Calculated properties

According to r2SCAN meta-GGA, At2 K1 Li1 Se6 (R3, No. 146) has a volume per atom of 37.7 Å³/atom.
According to r2SCAN+D3(BJ)-ATM, Ba1 Mg1 Sr1 Te3 (Cmcm, No. 63) has a direction-averaged hole mass mh (harmonic mean) of 0.537 m0.